Compound	Space group	System	Functional	Remark	Result
In3Al3As5Sb	P3m1, No. 156	-	PET-MAD-S 1.6 (machine-learned potential)	-	bulk modulus B0 59 GPa
Ag3TlZrS4	P-43m	-	WC	doubtful: it includes the strain energy of another functional's geometry	ΔHf -0.6 eV per atom
ilmenite-type ZnSiO3	R-3	+2% biaxial strain in the (10-10) plane	r2SCAN meta-GGA	doubtful	reciprocal of the direction-averaged inverse hole effective mass 1.684 m₀
Sc2In3BN6	P3m1, No. 156	-	GW (G0W0 from r2SCAN)	-	computed smallest valence-to-conduction band gap at the same k-point 1.453 eV
NaZrPO5	C2/c	+3.6% biaxial strain in the (001) plane	GAM	doubtful	electron effective mass 1.79 m₀
CsKTeF6	P312, No. 149	applied [0001]–[11-20] shear of +3.6%	PBEsol+D3	-	energy difference ΔE with respect to the unstrained lattice 0.825 meV/atom; shear stress τ 0.326 GPa
Fe7Pt	Pmmm, No. 47	-	DFT (PBEsol)	-	magnetic moment per atom 2.3 μ_B/atom
MnFe5In4	P4/mmm, No. 123	-	DFT-LDA	-	D(E) averaged from about 0.2 eV below to about 0.2 eV above EF 1.367 states/eV per atom; DOS spin polarization near EF -47.31 %; maximum local spin moment 1.805 μB; magnetocrystalline anisotropy per atom (positive favours an easy axis over an easy plane) -0.091 meV/atom; magnetocrystalline anisotropy energy density (positive for an easy axis) -1.055 MJ/m³; orbital contribution to the magnetic moment of the most magnetic element 0.076 μB